At the rev-vdW-DF2//r2SCAN+rVV10 level, the reaction CCTBA → CO* + C11H10Co2O5* (dissociative adsorption) on Co(0001) surface, no adsorbates or surface termination groups (surface cell area 0.84 nm²) (remark: not checked against measurements) shows a precursor-state adsorption energy before reaction (negative = bound) of -2.69 eV, a ΔE_rxn from the separated reactants to the product of -2.69 eV and an energy of reaction from isolated reactants to product, at the best site identified of -4.48 eV.
According to r2SCAN+rVV10, the etch step (*Ge)GeF3 + H2O(g) → *GeH + GeF3(OH)(g) (H2O breaking the last Ge-Ge back bond; once the site has reacted with 2 F2) on Ge(111), with one F on each top Ge atom (1.25 nm² cell) (remark: not checked against measurements; an adsorbed atom starts beneath the surface) has an adsorption energy of the pre-reaction complex (negative if exothermic) of -0.86 eV.
According to RPBE//r2SCAN+rVV10, the etch step (*N)2(*NH)Ge(NH2) + HCl(g) → (*N)2(*NH)GeCl + NH3(g) (HCl replacing NH2; Ge in place of the reacting Si atom) on β-Si3N4(0001) with 6.0 × 10¹⁴ NH2/cm² and 6.0 × 10¹⁴ NH/cm² (1.50 nm² supercell) (remark: not checked against measurements; a proton is already shared or passed in the adsorbed state) has an adsorption energy of the pre-reaction complex (negative if exothermic) of -0.52 eV.
According to rev-vdW-DF2//r2SCAN+rVV10, the ligand transfer F* + NbCl5 → Cl* + NbFCl4, which hands Cl to a top Al atom (originally bonded to 4 F and 2 O) on AlOF (amorphous) (surface unit cell of 1.39 nm²) (remark: not checked against measurements; one site of one small amorphous model; the starting site has a lower form) has an adsorption energy of the unreacted molecule (negative = exothermic) of -1.40 eV, an energy of reaction between the separated reactants and the separated products of 0.10 eV, an energy of reaction from the isolated reactants to the adsorbed products, without desorption of -0.06 eV and a desorption energy (E_des) of the gas-phase product of 0.16 eV.